Computed values

We ran transition-state theory on ωB97M-V//PBE0-D3(BJ) on the gas-phase reaction Zn(iPr)2 + NH3 → Zn(iPr)(NH2) + C3H8 (remark: not checked against measurements; the barrier from the reactants' complex may be much higher) and found that its log10 k_eff (s⁻¹) per molecule at 100 Pa co-reactant pressure and 200 °C is -9.9, its log10 k_eff (s⁻¹) per molecule at 100 Pa co-reactant pressure and 300 °C is -7.8 and its log10 k_eff (s⁻¹) per molecule at 100 Pa co-reactant pressure and 400 °C is -6.2. When a boron-on-beryllium substitution complexed with an interstitial hydrogen atom (B_Be–H_i) in bromellite (beryllium monoxide) (charge -2, C1 symmetry, atom: the defect's B, with 1 H, 2 O and 2 Be as neighbours) is calculated with r2SCAN meta-GGA, the on-site force constant along the stiffest axis (all other atoms fixed) is 46.1 eV/Å², the intermediate principal value of the onsite force-constant tensor Φii (all other atoms clamped) is 28.1 eV/Å² and the minimum principal value of the onsite force-constant tensor Φii (all other atoms clamped) is 15.0 eV/Å². We ran r2SCAN meta-GGA on the Ni adatom on Ni/Si-terminated fluorite NiSi2(110) (ideal bulk-truncated surface) (remark: this method missed its lab check on pure metals' adatoms; which defect holds an off-stoichiometry is unsure; this ideal face wouldn't be stable in equilibrium) and found that its diffusion activation energy Q = E_f + Em along [-110], stoichiometric crystal at 300 °C is 2.77 eV. We ran r2SCAN meta-GGA on a strontium-on-hafnium substitution (SrHf) in ordered Hf0.5Zr0.5O2 (Pc) (ordered alloy, ground-state structure in each charge state) (remark: not checked against measurements) and found that its transition level ε(0/-2) measured from the VBM is 0.36 eV, its dε(0/-2)/dP, referenced to the VBM is 1 meV/GPa and its d[EC − ε(0/-2)]/dP is 12 meV/GPa.